Computed values

HSE run on alpha-Al₂O₃ [R3̄c, no. 167], Zn(Al)–Y(Al) center, lowest-energy structure taken separately for each charge (remark: the supercell may bias an open shell's anisotropy; not checked against measurements) finished: change in formation energy at a hydrostatic volume change of -1.5% (charge 0) = 433 meV, change in formation energy at a hydrostatic volume change of +1.5% (charge 0) = -428 meV, change in formation energy at -2% biaxial strain in the (001) plane (charge 0) = 1099 meV, change in formation energy at +2% biaxial strain in the (001) plane (charge 0) = -1096 meV, change in formation energy at -1% strain under uniaxial stress along [100] in the most favourable orientation (charge 0) = 161 meV, change in formation energy at +1% strain under uniaxial stress along [100] in the most favourable orientation (charge 0) = -231 meV
r²SCAN run on melt-quenched amorphous InGaZnO₄ (quench rate 3 K/ps), O atom (bonded to 2 Ga and 1 Zn; 2.33 Å from the defect) at an O vacancy with one H 4.4 Å away (charge +1; as H on metal; the missing O was bonded to 2 Ga and 1 Zn; the metals nearest to the vacant site are Ga at 1.8 Å, Ga at 2.0 Å, Zn at 2.7 Å, Zn at 2.9 Å and Zn at 3.2 Å) (remark: not checked against measurements; a learned potential made the glass; without the cell's charged background, about 0.2 eV higher per unit of positive charge; with the core hole its sign may differ) finished: initial-state O 1s binding-energy shift (relative to its element's mean in the defect-free film) = 0.41 eV, initial-state O 1s binding-energy shift (relative to the same atom without the defect) = -0.03 eV
r2SCAN with HSE06 band edges run on trigonal YOF, point defect Niᵢ (remark: a lower state may be missing; the carriers may be the host's own; a charge may not be stable) finished: highest stable charge = 4 e
rev-vdW-DF2 run on HCOO on EtCp-precovered Ir(111) (1.9 EtCp/nm²), surface cell area 1.61 nm² finished: shortest bond from adsorbate O to surface Ir = 2.15 Å, O-C bond length within the adsorbate = 1.27 Å, C-H bond length within the adsorbate = 1.11 Å
PBEsol ΔSCF on r2SCAN geometries run on bixbyite In₂O₃, Oᵢ–Zr(In) center, charge -1, on the In site with 6 O at 2.13 to 2.23 Å, atom: In with 7 O at 2.14 to 2.58 Å, 2.1 Å from the defect (remark: such values missed their lab check, which had only other elements) finished: core-level In 3d binding-energy shift (relative to the same site in the perfect crystal) = -0.53 eV, core-level In 3d binding-energy shift (relative to the mean over In's sites in the perfect crystal) = -0.52 eV
DLPNO-CCSD(T)/CBS//B3LYP-D4 plus ωB97M-V/SMD solvation with no outer waters run on reaction [WO₂(C₂H₃O₂)(OH)(H₂O)₂] + C₂H₄O₂ ⇌ [WO₂(C₂H₄O₂)₂(OH)₂] + H₂O in aqueous solution, ligand, in any protonation state: acetate (remark: not checked against measurements, and ωB97M-V/SMD's mean absolute error on binding constants is 9.3 log units) finished: log10 of the equilibrium constant at 25 °C = -1.7
DFT-LDA run on perovskite-phase CaTiO₃ with La occupying 4 of the Ca sites and Sc occupying 4 of the Ti sites in 8 formula units, one SQS supercell relaxed to zero stress, P1 symmetry, apc ≤ bpc ≤ cpc, monodomain, fixed-strain response at T = 0 K (remark: the same calculation in r2SCAN+rVV10 missed its lab check; the perovskite cell's tilts and polarity may come from its cation order; functionals disagree over twofold along one direction; the cell is polar, so this may be a frozen ferroelectric's response; r2SCAN+rVV10 overestimates undoped CaTiO3's permittivity) finished: lowest principal static permittivity = 50.5, middle principal static permittivity = 119, highest principal static permittivity = 160
GGA-PBEsol run on non-polar orthorhombic (Pbcn) HfO2 with Si on 3.12% of the cation sites and Ce on 3.12% of the cation sites, stress-free, one quasi-random Hf30SiCeO64 cell (remark: not checked against measurements) finished: shortest edge of the pseudocubic cell = 4.909 Å, middle edge of the pseudocubic cell = 5.180 Å, longest edge of the pseudocubic cell = 5.678 Å